Simulation summary

Formula & Symmetry & Case & Method & Lowest Γ-point phonon frequency excluding acoustic modes (imaginary reported as negative) [cm-1] \\
\hline
hexagonal SrHgSn & No. 186 & - & DFT-PBEsol & 52.39 \\
rhombohedral La2PtS & No. 166 & - & DFT-PBEsol & 75.03 \\
hexagonal AgCuGa2O4 & No. 187 & biaxially strained by -3.6% in the (0001) plane & DFT (LDA) & 37.01 \\
rhombohedral ordered Cd0.25Zn0.75S0.75Se0.25 & No. 160 & sheared by +1.5% between the [0001] and [11-20] axes & DFT (r2SCAN) & 41.23 \\
rhombohedral La2PtSe & No. 166 & - & DFT-PBEsol & 75.53 \\
hexagonal Zr2Se & No. 194 & - & optPBE-vdW & 81.88 \\
rhombohedral CdTlAsSe & No. 160 & - & DFT (LDA) & 30.28 \\
Ca2PtGaO6 & R-3 & at 16 GPa & DFT (r2SCAN) & 82.80 \\